Relaxed structures from a DFT study of a P vacancy near the interface of Al2O3 on In-terminated InP(001)

They can include metastable forms and reference structures, such as a clean host or a free molecule. Learned potentials proposed many of the starting structures, and made any amorphous part.

A periodic cell (Al58H2In56O98P47, charge +2, net moment 1 μB), relaxed in r2SCAN:
261
Lattice="11.8136 0 0 0 11.8136 0 0.3338 0.4991 31.6408" pbc="T T T"
In 0.523 0.149 0.038
In 8.968 3.005 0.069
In 11.528 6.273 0.132
O 7.866 10.864 0.1
In 2.747 3.265 0.158
In 6.033 0.05 0.397
In 8.894 9.22 0.826
In 2.942 9.083 0.986
P 4.506 4.742 1.505
P 10.27 4.623 1.636
P 7.405 1.775 1.682
P 1.545 1.711 1.82
P 1.356 7.403 1.835
P 7.306 7.484 1.753
P 10.625 10.771 1.816
P 4.549 10.641 2.039
In 11.806 3.218 3.108
In 5.864 3.264 3.087
In 8.949 0.289 3.153
In 3.099 6.082 3.164
In 8.86 6.073 3.175
In 5.982 8.993 3.345
In 0.043 9.125 3.259
In 2.969 0.325 3.373
P 1.566 4.593 4.644
P 4.538 1.78 4.734
P 10.399 1.777 4.724
P 7.35 4.679 4.696
P 10.327 7.584 4.686
P 7.505 10.572 4.679
P 4.422 7.589 4.772
P 1.536 10.557 4.783
In 0.331 6.373 5.91
In 8.633 2.978 5.999
In 5.974 0.202 6.152
In 11.837 0.234 6.196
In 3.026 3.193 6.216
In 5.925 6.138 6.231
In 8.924 9.104 6.203
In 3.021 9.122 6.251
P 1.512 1.723 7.663
P 7.404 1.671 7.738
P 4.473 4.66 7.702
P 1.533 7.624 7.724
P 7.452 7.607 7.665
P 4.512 10.586 7.698
P 10.388 10.569 7.68
In 3.004 0.238 9.176
In 8.928 0.201 9.184
In 5.931 3.193 9.191
In 3.026 6.13 9.179
In 8.882 6.18 9.222
In 5.973 9.089 9.186
In 11.84 9.109 9.179
In 0.145 3.09 9.304
P 7.446 4.655 10.636
P 4.498 7.598 10.642
P 1.509 10.58 10.633
P 4.468 1.717 10.651
P 10.371 1.693 10.668
P 1.511 4.716 10.657
P 10.415 7.598 10.656
P 7.443 10.561 10.652
In 5.985 0.261 12.128
In 2.993 3.202 12.126
In 8.931 3.219 12.147
In 2.97 9.062 12.082
In 8.902 9.074 12.142
In 11.87 0.21 12.192
In 11.856 6.142 12.214
In 5.987 6.155 12.165
P 4.468 10.54 13.476
P 1.494 1.783 13.598
P 7.456 1.763 13.582
P 4.486 4.659 13.588
P 1.523 7.646 13.639
P 10.349 10.544 13.625
P 10.398 4.642 13.663
P 7.498 7.58 13.651
In 3.038 0.248 14.918
In 5.995 9.174 14.986
In 8.916 0.296 15.094
In 5.94 3.177 15.101
In 3.007 6.123 15.073
In 11.839 3.185 15.22
In 8.953 6.08 15.211
In 11.768 9.028 15.154
P 4.614 7.59 16.447
P 1.419 10.743 16.368
P 4.636 1.465 16.455
P 7.284 10.765 16.476
P 1.571 4.698 16.601
P 10.406 1.634 16.681
P 7.427 4.573 16.652
P 10.497 7.449 16.758
In 2.979 9.127 17.464
In 8.824 9.122 17.568
In 3.038 2.921 17.67
In 6.321 6.435 17.98
In 0.338 0.402 18.211
In 8.838 2.979 18.197
O 1.475 7.969 18.344
In 6.03 0.342 18.487
In 0.513 6.158 18.496
O 7.283 8.12 18.603
O 1.485 2.027 18.78
O 7.762 1.397 19.151
O 4.425 3.315 19.151
H 9.607 4.081 19.282
O 2.634 10.168 19.302
O 8.585 10.256 19.365
O 4.279 0.683 19.749
O 3.314 5.98 19.662
Al 1.272 9.006 19.742
O 5.596 10.253 19.797
O 0.664 4.584 19.919
Al 7.105 9.302 19.929
Al 4.548 4.821 19.998
O 6.023 5.827 19.967
O 11.37 9.335 19.968
O 11.516 11.778 20.125
Al 1.079 2.904 20.246
Al 10.062 10.665 20.336
Al 3.935 10.848 20.325
O 11.705 6.941 20.622
Al 4.339 2.227 20.749
Al 7.918 1.413 20.968
O 11.359 2.463 20.999
O 6.206 2.169 21.124
Al 3.031 6.799 21.144
O 2.227 8.327 21.084
O 2.556 2.921 21.224
O 9.483 0.449 21.343
Al 0.395 5.487 21.407
O 7.108 8.238 21.388
Al 6.151 6.716 21.542
Al 10.918 8.333 21.489
O 4.705 4.01 21.583
O 9.525 9.546 21.61
O 8.483 3.058 21.695
Al 11.324 0.805 21.821
O 3.142 10.636 21.983
Al 10.208 3.255 22.131
Al 6.644 3.672 22.123
O 2.06 5.639 22.138
O 4.486 6.896 22.134
O 7.251 11.945 22.143
O 4.225 1.159 22.341
O 10.869 4.883 22.402
O 1.198 0.898 22.55
Al 3.016 4.063 22.59
O 6.866 5.437 22.552
O 9.815 7.381 22.623
Al 2.117 9.245 22.618
Al 8.424 8.569 22.684
O 0.296 9.061 22.661
Al 5.899 1.061 22.816
Al 8.896 11.517 23.021
Al 2.808 12.115 23
O 10.791 11.469 23.23
O 10.921 2.284 23.438
O 6.433 2.675 23.575
Al 10.186 6.019 23.646
O 1.558 3.715 23.762
O 2.836 8.091 23.782
O 4.097 4.731 23.873
O 8.495 9.982 23.868
Al 0.988 2.03 23.956
Al 3.769 6.549 23.973
O 7.562 7.704 24.026
Al 11.725 10.218 23.973
O 8.748 1.119 24.164
Al 7.159 6.017 24.25
O 1.744 10.328 24.23
O 8.871 5.192 24.447
O 2.739 1.213 24.546
O 6.075 0.436 24.591
O 11.666 6.356 24.588
Al 7.247 1.747 24.813
Al 1.127 5.097 24.865
O 5.272 6.837 24.852
Al 10.227 1.63 25.091
Al 2.359 8.968 25.247
Al 8.131 8.954 25.296
O 12.014 1.431 25.415
Al 4.987 4.524 25.379
O 6.722 4.753 25.421
O 2.563 5.946 25.387
O 10.953 9.559 25.41
O 6.324 9.566 25.59
O 9.4 7.591 25.757
Al 8.453 4.129 25.892
Al 11.321 7.761 25.865
O 10.146 3.31 25.977
Al 5.374 8.16 26.039
Al 3.653 1.375 26.054
O 4.569 2.942 26.133
Al 6.041 11.239 26.054
O 7.753 2.502 26.268
O 1.205 8.311 26.385
O 3.696 8.74 26.359
O 9.689 0.468 26.495
O 0.997 4.273 26.452
O 4.528 11.798 26.755
O 8.554 9.721 26.91
Al 10.23 10.517 26.877
Al 0.722 0.966 26.987
O 4.464 5.307 27.004
Al 2.586 5.075 27.133
Al 11.368 3.58 27.23
O 11.059 6.525 27.187
Al 9.295 6.639 27.232
O 6.532 7.456 27.245
O 12.032 11.166 27.231
O 2.36 1.428 27.307
O 8.61 5.043 27.437
O 6.9 12.08 27.41
Al 8.384 1.287 27.591
Al 2.571 8.072 27.739
Al 4.784 3.633 27.889
O 11.526 1.991 28.054
O 1.907 6.41 28.107
Al 5.523 6.318 28.25
Al 7.645 8.848 28.262
O 3.041 3.783 28.381
O 10.789 9.418 28.419
Al 12.063 6.124 28.533
O 4.132 7.539 28.54
Al 5.352 12.158 28.519
O 4.862 2.066 28.63
O 6.127 4.62 28.646
O 8.825 7.465 28.666
O 6.094 9.688 28.658
O 8.551 2.673 28.789
O 11.632 4.426 28.817
Al 0.395 10.349 28.754
Al 3.047 1.907 28.925
Al 7.855 4.253 28.891
O 1.983 9.511 28.855
O 9.188 12.112 29.035
O 3.658 11.942 29.343
Al 10.643 1.198 29.401
Al 5.155 8.549 29.566
Al 10.011 8.383 29.671
O 11.475 7.109 29.79
O 8.475 9.53 29.802
O 6.102 7.086 29.924
O 11.79 11.699 29.889
Al 3 10.493 29.965
Al 8.007 11.2 29.976
O 6.415 12.031 30.008
Al 0.549 3.487 30.147
O 1.751 2.165 30.169
O 8.11 4.837 30.602
O 10.915 2.454 30.723
O 4.156 9.367 30.716
H 4.348 2.941 30.921
O 1.264 4.727 31.192
O 10.378 8.407 31.436
O 2.104 10.833 31.44
In 6.795 6.208 31.618

A periodic cell (Al58H2In56O98P47, charge +3), relaxed in r2SCAN:
261
Lattice="11.8136 0 0 0 11.8136 0 0.3338 0.4991 31.6408" pbc="T T T"
In 6.462 5.591 -0.001
O 7.503 10.624 0.016
In 2.693 3.141 0.149
In 11.617 6.177 0.135
In 8.989 2.998 0.181
In 5.907 0.094 0.294
In 8.784 9.108 0.562
In 2.893 9.135 0.949
P 4.457 4.654 1.459
P 7.361 1.71 1.66
P 10.291 4.612 1.683
P 7.273 7.414 1.718
P 10.486 10.682 1.664
P 1.458 1.636 1.81
P 1.378 7.398 1.815
P 4.506 10.668 2.021
In 8.901 0.197 3.083
In 5.814 3.201 3.05
In 11.784 3.169 3.119
In 3.119 6.061 3.111
In 11.77 9.113 3.144
In 8.835 6.058 3.152
In 5.952 8.975 3.254
In 2.905 0.287 3.364
P 1.572 4.571 4.607
P 4.487 1.744 4.723
P 10.354 1.696 4.682
P 7.302 4.647 4.653
P 4.412 7.575 4.735
P 10.296 7.578 4.655
P 1.454 10.506 4.739
P 7.459 10.529 4.652
In 0.387 6.429 5.779
In 8.502 2.837 5.856
In 5.929 0.16 6.122
In 11.789 0.183 6.175
In 3.012 3.186 6.201
In 5.883 6.102 6.195
In 2.971 9.09 6.197
In 8.907 9.1 6.174
P 1.513 1.665 7.629
P 7.381 7.628 7.629
P 7.364 1.639 7.722
P 4.447 4.647 7.697
P 1.498 7.594 7.706
P 10.35 10.545 7.682
P 4.457 10.554 7.66
In 3.004 0.197 9.17
In 8.891 0.175 9.173
In 5.895 3.17 9.167
In 3.009 6.123 9.165
In 5.905 9.106 9.177
In 11.827 9.105 9.158
In 0.349 2.844 9.496
In 8.576 6.461 9.482
P 4.447 1.702 10.649
P 4.47 7.585 10.646
P 1.486 10.564 10.635
P 10.333 1.656 10.69
P 7.398 4.62 10.664
P 1.503 4.713 10.672
P 10.416 7.619 10.692
P 7.41 10.547 10.653
In 5.967 0.256 12.139
In 2.953 9.056 12.094
In 3 3.196 12.155
In 8.932 3.22 12.184
In 5.939 6.148 12.204
In 8.881 9.103 12.183
In 11.853 11.99 12.225
In 11.832 6.117 12.253
P 4.452 10.535 13.483
P 1.479 1.775 13.601
P 7.442 1.757 13.589
P 4.465 4.652 13.623
P 1.504 7.64 13.645
P 10.383 4.634 13.699
P 7.479 7.577 13.658
P 10.332 10.544 13.666
In 3.029 0.247 14.931
In 5.984 9.181 15.003
In 8.905 0.312 15.127
In 5.938 3.174 15.126
In 2.988 6.129 15.1
In 11.843 3.175 15.248
In 8.929 6.084 15.235
In 11.763 9.022 15.183
P 1.411 10.746 16.378
P 4.63 1.462 16.462
P 4.605 7.597 16.456
P 7.277 10.768 16.492
P 1.56 4.703 16.62
P 10.41 1.635 16.704
P 7.414 4.579 16.672
P 10.478 7.451 16.774
In 2.972 9.132 17.48
In 8.822 9.136 17.599
In 3.045 2.931 17.679
In 6.314 6.456 17.996
In 0.352 0.404 18.239
In 8.849 2.997 18.215
O 1.463 7.976 18.353
In 6.037 0.353 18.505
In 0.478 6.176 18.505
O 7.273 8.14 18.624
O 1.494 2.039 18.787
O 7.782 1.401 19.149
O 4.442 3.329 19.147
H 9.629 4.124 19.265
O 2.623 10.181 19.306
O 8.589 10.265 19.393
O 4.275 0.698 19.738
O 3.366 6.011 19.658
Al 1.263 9.011 19.756
O 5.595 10.27 19.811
O 0.694 4.609 19.922
Al 4.577 4.832 19.998
O 6.057 5.832 19.98
Al 7.105 9.322 19.956
O 11.357 9.341 19.979
O 11.531 11.783 20.147
Al 1.093 2.923 20.251
Al 3.93 10.866 20.326
Al 10.069 10.681 20.36
O 11.714 6.961 20.638
Al 4.348 2.24 20.746
Al 7.941 1.415 20.968
O 11.366 2.481 20.982
O 6.222 2.164 21.113
Al 3.067 6.826 21.138
O 2.24 8.342 21.088
O 2.575 2.948 21.226
O 9.501 0.462 21.354
Al 0.431 5.51 21.412
O 7.126 8.254 21.413
Al 10.921 8.351 21.511
O 4.738 4.018 21.578
Al 6.178 6.727 21.552
O 8.498 3.072 21.675
O 9.532 9.579 21.654
Al 11.328 0.833 21.841
O 3.147 10.657 21.982
Al 10.222 3.276 22.118
Al 6.66 3.678 22.108
O 2.097 5.667 22.133
O 4.517 6.936 22.143
O 7.267 11.939 22.132
O 4.237 1.17 22.326
O 10.902 4.896 22.396
O 1.205 0.918 22.544
O 6.905 5.443 22.547
Al 3.042 4.086 22.597
O 9.82 7.394 22.644
Al 2.128 9.268 22.618
Al 8.429 8.582 22.718
O 0.309 9.082 22.667
Al 5.915 1.074 22.787
Al 8.904 11.508 23.031
Al 2.814 12.141 22.994
O 10.795 11.486 23.259
O 10.931 2.282 23.413
O 6.461 2.684 23.557
Al 10.24 6.028 23.646
O 1.569 3.743 23.76
O 4.127 4.78 23.848
O 2.851 8.121 23.789
O 8.491 9.983 23.911
Al 1.004 2.052 23.955
Al 3.78 6.586 23.951
Al 11.744 10.237 23.983
O 7.559 7.699 24.062
O 8.748 1.121 24.166
Al 7.279 5.984 24.226
O 1.763 10.365 24.226
O 8.934 5.168 24.434
O 6.071 0.445 24.549
O 2.742 1.284 24.517
O 11.713 6.378 24.581
Al 7.246 1.753 24.805
Al 1.155 5.106 24.88
O 5.236 6.808 24.937
Al 10.243 1.612 25.072
Al 2.388 9.015 25.25
Al 8.146 8.944 25.342
O 12.023 1.438 25.408
Al 5.005 4.711 25.389
O 6.771 4.785 25.427
O 2.606 5.937 25.402
O 10.974 9.553 25.41
O 6.328 9.576 25.645
O 9.43 7.564 25.775
O 10.159 3.291 25.947
Al 8.481 4.1 25.888
Al 11.372 7.776 25.872
Al 3.625 1.505 26.027
Al 5.975 11.263 25.996
O 4.534 3.088 26.117
Al 5.39 8.158 26.093
O 7.742 2.485 26.285
O 1.25 8.333 26.38
O 3.728 8.811 26.359
O 9.697 0.436 26.484
O 1.005 4.306 26.475
O 4.486 11.896 26.701
Al 10.273 10.496 26.891
Al 0.699 1.002 27.005
O 8.61 9.677 26.963
Al 2.624 5.122 27.132
O 4.514 5.411 27.08
Al 11.358 3.594 27.225
O 11.142 6.519 27.174
Al 9.385 6.582 27.233
O 12.052 11.184 27.221
O 2.33 1.535 27.281
O 6.602 7.519 27.321
O 8.693 4.989 27.44
O 6.84 12.059 27.356
Al 8.364 1.193 27.557
Al 2.62 8.148 27.754
Al 4.806 3.725 27.875
O 11.482 2.01 28.063
O 2 6.468 28.116
Al 5.592 6.356 28.31
Al 7.831 8.738 28.326
Al 5.3 0.485 28.445
O 3.059 3.864 28.402
O 10.882 9.361 28.394
Al 0.345 6.122 28.514
O 4.243 7.704 28.533
O 4.836 2.163 28.591
O 6.224 4.62 28.628
O 8.958 7.369 28.707
O 8.751 2.597 28.761
O 11.635 4.449 28.812
O 2.006 9.575 28.843
Al 0.397 10.403 28.765
Al 3.021 1.996 28.895
Al 7.949 4.172 28.889
O 6.461 9.71 29.003
O 9.028 11.993 29.011
Al 10.401 1.276 29.349
O 3.63 12.015 29.277
Al 10.188 8.3 29.694
Al 5.266 8.597 29.659
O 11.649 7.119 29.788
O 11.656 11.758 29.841
O 8.731 9.449 29.907
Al 3.019 10.563 29.933
Al 7.75 10.988 29.852
O 6.334 12.162 29.912
O 6.1 7.054 29.989
Al 0.49 3.474 30.139
O 1.74 2.204 30.16
O 8.133 4.739 30.613
O 10.863 2.455 30.737
O 4.202 9.475 30.704
H 4.353 2.749 31.031
O 1.233 4.692 31.206
O 2.066 10.878 31.379
O 10.451 8.233 31.497
In 0.727 0.64 31.617

A periodic cell (Al58H2In56O98P47, charge +2, net moment 1 μB), relaxed in r2SCAN:
261
Lattice="11.8136 0 0 0 11.8136 0 0.3338 0.4991 31.6408" pbc="T T T"
In 6.454 5.6 0.02
O 7.52 10.628 0.017
In 8.987 3.013 0.202
In 2.695 3.175 0.178
In 11.608 6.19 0.152
In 5.925 0.09 0.315
In 8.798 9.124 0.596
In 2.89 9.14 0.963
P 4.46 4.665 1.499
P 7.363 1.718 1.676
P 10.292 4.621 1.7
P 7.282 7.422 1.729
P 10.492 10.697 1.701
P 1.459 1.649 1.815
P 1.376 7.404 1.826
P 4.506 10.672 2.027
In 8.903 0.217 3.125
In 5.827 3.207 3.091
In 11.784 3.173 3.151
In 3.099 6.068 3.154
In 8.832 6.064 3.185
In 11.776 9.112 3.18
In 5.952 8.979 3.273
In 2.906 0.298 3.376
P 1.552 4.582 4.641
P 4.484 1.749 4.739
P 10.348 1.714 4.71
P 7.315 4.647 4.683
P 4.415 7.581 4.749
P 10.3 7.58 4.674
P 7.458 10.533 4.666
P 1.46 10.518 4.752
In 0.308 6.369 5.887
In 8.582 2.927 5.972
In 5.931 0.168 6.14
In 11.797 0.2 6.194
In 2.999 3.184 6.223
In 5.904 6.123 6.218
In 2.976 9.099 6.213
In 8.888 9.084 6.196
P 7.364 1.64 7.73
P 1.477 1.704 7.654
P 4.454 4.649 7.7
P 1.507 7.605 7.714
P 7.43 7.581 7.664
P 10.353 10.542 7.684
P 4.466 10.554 7.682
In 2.978 0.222 9.165
In 8.897 0.182 9.179
In 5.912 3.179 9.185
In 3.004 6.119 9.171
In 8.883 6.143 9.198
In 5.944 9.069 9.17
In 11.817 9.089 9.175
In 0.134 3.06 9.319
P 4.445 1.701 10.642
P 7.428 4.643 10.63
P 4.474 7.586 10.64
P 7.412 10.543 10.647
P 1.486 10.566 10.629
P 10.342 1.675 10.669
P 1.491 4.705 10.656
P 10.391 7.581 10.652
In 5.965 0.252 12.123
In 2.979 3.192 12.121
In 8.911 3.212 12.144
In 2.954 9.056 12.079
In 8.882 9.062 12.132
In 11.851 0.197 12.189
In 5.971 6.145 12.156
In 11.836 6.136 12.21
P 4.451 10.533 13.479
P 1.479 1.772 13.593
P 7.441 1.752 13.581
P 4.471 4.651 13.585
P 1.507 7.639 13.637
P 7.481 7.572 13.649
P 10.328 10.533 13.623
P 10.383 4.633 13.662
In 3.024 0.244 14.92
In 5.984 9.172 14.986
In 8.908 0.294 15.093
In 5.929 3.174 15.096
In 2.997 6.12 15.07
In 11.758 9.028 15.15
In 11.835 3.182 15.214
In 8.935 6.071 15.206
P 4.603 7.59 16.447
P 1.404 10.742 16.374
P 4.627 1.464 16.453
P 7.277 10.762 16.48
P 1.559 4.702 16.601
P 10.403 1.633 16.678
P 7.409 4.574 16.655
P 10.478 7.449 16.755
In 2.965 9.123 17.465
In 8.819 9.128 17.582
In 3.04 2.933 17.665
In 6.315 6.449 17.982
In 0.338 0.415 18.218
In 8.839 2.989 18.187
O 1.467 7.965 18.358
In 6.034 0.349 18.483
In 0.464 6.172 18.478
O 7.278 8.129 18.623
O 1.495 2.037 18.783
O 7.776 1.398 19.145
O 4.434 3.324 19.146
H 9.622 4.097 19.259
O 2.633 10.167 19.304
O 8.595 10.255 19.387
O 4.281 0.691 19.741
O 3.371 6.009 19.659
Al 1.269 9.005 19.753
O 5.599 10.26 19.811
O 0.692 4.611 19.912
Al 7.109 9.314 19.948
Al 4.579 4.828 19.993
O 6.06 5.827 19.976
O 11.367 9.344 19.988
O 11.526 11.787 20.133
Al 1.094 2.925 20.243
Al 3.936 10.857 20.321
Al 10.072 10.676 20.352
O 11.707 6.961 20.638
Al 4.347 2.236 20.74
Al 7.939 1.415 20.961
O 11.371 2.481 20.985
O 6.222 2.165 21.114
Al 3.067 6.822 21.136
O 2.239 8.337 21.093
O 2.572 2.947 21.225
O 9.501 0.461 21.35
Al 0.429 5.509 21.402
O 7.128 8.25 21.411
Al 6.178 6.724 21.545
Al 10.924 8.35 21.512
O 4.737 4.018 21.577
O 8.499 3.07 21.677
O 9.533 9.579 21.653
Al 11.331 0.827 21.829
O 3.148 10.656 21.982
Al 10.224 3.273 22.118
Al 6.66 3.677 22.107
O 2.095 5.664 22.13
O 4.517 6.936 22.143
O 7.268 11.94 22.131
O 4.237 1.174 22.328
O 10.902 4.895 22.394
O 1.205 0.915 22.544
O 6.905 5.443 22.546
Al 3.041 4.085 22.594
O 9.82 7.395 22.648
Al 2.128 9.267 22.619
Al 8.429 8.582 22.717
O 0.31 9.078 22.674
Al 5.916 1.076 22.785
Al 8.906 11.508 23.026
Al 2.816 12.142 22.993
O 10.797 11.485 23.252
O 10.931 2.287 23.419
O 6.462 2.684 23.557
Al 10.241 6.025 23.644
O 1.571 3.74 23.762
O 4.126 4.782 23.849
O 2.852 8.122 23.791
O 8.491 9.984 23.91
Al 1.001 2.05 23.955
Al 3.781 6.586 23.95
Al 11.743 10.238 23.985
O 7.559 7.7 24.064
O 8.752 1.12 24.163
Al 7.278 5.984 24.226
O 1.762 10.364 24.229
O 8.934 5.169 24.436
O 6.073 0.445 24.55
O 2.741 1.282 24.519
O 11.711 6.375 24.584
Al 7.249 1.751 24.801
Al 1.154 5.104 24.88
O 5.234 6.812 24.938
Al 10.242 1.614 25.075
Al 8.146 8.947 25.343
Al 2.386 9.014 25.252
O 12.022 1.434 25.41
Al 5.002 4.712 25.392
O 6.768 4.787 25.427
O 2.603 5.936 25.402
O 10.973 9.555 25.413
O 6.326 9.578 25.647
O 9.429 7.565 25.779
Al 8.479 4.102 25.892
Al 11.369 7.775 25.876
Al 3.622 1.505 26.033
O 10.158 3.293 25.951
Al 5.975 11.266 26.001
O 4.532 3.089 26.118
Al 5.388 8.159 26.097
O 7.742 2.485 26.281
O 1.247 8.333 26.382
O 3.725 8.811 26.363
O 9.692 0.436 26.484
O 1.002 4.305 26.474
O 4.484 11.897 26.704
Al 10.271 10.498 26.896
Al 0.696 1.003 27.01
O 8.607 9.678 26.964
Al 2.619 5.125 27.135
O 4.51 5.414 27.081
Al 11.357 3.594 27.231
O 11.14 6.519 27.18
Al 9.383 6.584 27.238
O 12.049 11.186 27.23
O 2.327 1.536 27.287
O 6.597 7.52 27.324
O 8.688 4.992 27.444
O 6.838 12.063 27.362
Al 8.363 1.198 27.561
Al 2.616 8.15 27.761
Al 4.801 3.726 27.878
O 11.472 2.007 28.061
O 1.993 6.47 28.119
Al 5.588 6.358 28.316
Al 7.827 8.743 28.332
O 3.055 3.866 28.398
O 10.88 9.362 28.397
Al 5.299 0.485 28.457
Al 0.339 6.122 28.525
O 4.238 7.704 28.537
O 4.832 2.163 28.591
O 6.219 4.622 28.628
O 8.953 7.371 28.709
O 8.738 2.602 28.759
O 11.637 4.446 28.816
O 2.002 9.577 28.848
Al 0.392 10.407 28.777
Al 3.016 2.001 28.906
Al 7.944 4.178 28.899
O 6.45 9.713 29
O 9.03 11.998 29.013
O 3.629 12.016 29.282
Al 10.404 1.277 29.361
Al 10.179 8.308 29.701
Al 5.262 8.598 29.666
O 11.63 7.111 29.798
O 8.721 9.451 29.9
Al 3.016 10.565 29.942
Al 7.752 10.992 29.858
O 11.651 11.759 29.853
O 6.334 12.162 29.924
O 6.095 7.054 29.996
O 1.724 2.199 30.156
Al 0.488 3.478 30.154
O 8.126 4.745 30.621
O 10.853 2.464 30.74
O 4.196 9.474 30.709
H 4.321 2.822 30.978
O 1.231 4.703 31.208
O 2.062 10.88 31.384
O 10.463 8.267 31.496
In 0.723 0.642 31.637
